AuGa in Pnma by r²SCAN → density 12.48 g/cm³, energy above competing phases -19 meV/atom, cohesive energy 3.35 eV/atom, states at Fermi level 0.24 per eV per atom
monoclinic Zn2P2S6 in C2/m, monoclinic by r2SCAN+rVV10 → density 3.23 g/cm³, energy above competing phases -3 meV/atom, cohesive energy 3.42 eV/atom [lab value: density = 3.18 g/cm³ (monoclinic)]
K4LiMg2GaAs4 in I-42m by r2SCAN+rVV10 → density 3.16 g/cm³, energy above competing phases 9 meV/atom, cohesive energy 2.80 eV/atom
KLaCo3Ge3 in P4/nmm by PBEsol → density 5.84 g/cm³, energy above competing phases 45 meV/atom, states at Fermi level 0.73 per eV per atom
rhombohedral Ba3La5Ga12 in R-3m, rhombohedral by r2SCAN+rVV10 → density 5.71 g/cm³, cohesive energy 3.91 eV/atom, states at Fermi level 0.575 per eV per atom
tetragonal RhAuZn in P4/nmm, tetragonal by r²SCAN → density 13.51 g/cm³, energy above competing phases 80 meV/atom, cohesive energy 3.63 eV/atom, states at Fermi level 0.45 per eV per atom
triclinic Ba13LaAcSn13O42 in P1, triclinic by B3LYP → density 6.98 g/cm³, energy above competing phases 14 meV/atom
hexagonal SrZnSi in P-6m2, hexagonal by r²SCAN → density 4.19 g/cm³, energy above competing phases 24 meV/atom, cohesive energy 3.14 eV/atom, states at Fermi level 0.35 per eV per atom [lab value: SrZnSi (Ni2In type, P63/mmc): density = 4.13 g/cm³ (direct density measurement)]